When P_Si in NbSi2(10-12) (Si-terminated, top-plane site) is calculated with RPBE on rescaled rev-vdW-DF2 geometries (remark: the same calculation in rev-vdW-DF2 missed its lab check on pure metals), the substitution energy (P taken from gaseous PH3 minus 3/2 H2, Si returned to solid Si) is -0.77 eV and the segregation energy (from the like site 4.1 Å deep, negative if this site is favored) is -0.75 eV.
When Al(C2H5)Br2 on the γ-TiAl(110) surface terminated by Al is calculated with r2SCAN+rVV10//rev-vdW-DF2 (remark: the same calculation in rev-vdW-DF2 missed its lab check on binding energies; the slab's lower magnetic state isn't used), the harmonic free energy of adsorption at 10 Pa (200 °C) is -0.61 eV, the harmonic free energy of adsorption at 10 Pa (300 °C) is -0.34 eV and the harmonic free energy of adsorption at 10 Pa (400 °C) is -0.06 eV.
We ran HSE06 (partly with r2SCAN force constants) + T-matrix and Boltzmann transport on the point defect Cu_i in c-BAs (net charge +1 per defect, number density 1 x 10^20/cm^3, scattering by free charge carriers excluded) (remark: the same calculation in r2SCAN missed its lab check on dopants that give free carriers) and found that its lattice thermal conductivity at 300 K (free paths limited by boundaries to 20 nm) is 19.1 W/(m K), its lattice thermal conductivity at 300 K (free paths limited by boundaries to 100 nm) is 49.4 W/(m K) and its lattice thermal conductivity at 300 K (free paths limited by boundaries to 1000 nm) is 92.5 W/(m K).
We ran PBE0-D3(BJ) on the gas-phase reaction Al(CH3)2I → Al(CH3) + CH3I (remark: not checked against measurements) and found that its reaction enthalpy at 298 K is 320.4 kJ/mol and its reaction entropy at 298 K and 1 bar is 126 J/(mol K).
We ran transition-state theory on optB88-vdW//r2SCAN+rVV10 on the reaction O-H* + HfCpCl3 → O-Hf(C5H5)Cl2* + HCl (HfCpCl3 = trichloro(cyclopentadienyl)hafnium) on OH- and NH-terminated β-Si3N4(0001) (6.0 OH/nm², 6.0 NH/nm²) (1.50 nm² slab cell, gas phase at 10 Pa) (remark: r2SCAN+rVV10 missed its lab check on sticking probabilities; the slab has a lower form) and found that its log10 of the reverse rate constant in s⁻¹ (250 °C) is 11.9 and its log10 of the reaction probability per collision (250 °C) is -3.8.
When gaseous Ru(C4H6)(CO)3 (name: (butadiene)tricarbonylruthenium) is calculated with ωB97X-D3(BJ), the Hirshfeld charge on the Ru atom is 0.29 e, the Hirshfeld charge on the butadiene ligand is -0.15 e and the Hirshfeld charge on each carbonyl ligand is -0.05 e.
When a slab model of the orthorhombic Pca21 ZrO2 (101) surface (free-standing, 8 cation layers) (polar axis c, with 1 × (O²⁻ added on the positive face and O²⁻ taken off on the negative face) per 37 Å² cell) is calculated with one-shot HSE06 on r2SCAN+rVV10 orbitals and geometries (remark: not checked against measurements; the k-mesh can miss a band edge), the electron affinity (from the bulk band edge, polarization's positive face) is 1.89 eV and the electron affinity (from the bulk band edge, polarization's negative face) is 0.68 eV.
We ran rev-vdW-DF2 on Ta in place of one Al atom 4.7 Å below the Al-terminated θ-CuAl2(001) surface (remark: this method missed its lab check on pure metals) and found that its substitution energy (Ta taken from solid Ta, Al returned to solid Al) is 0.48 eV.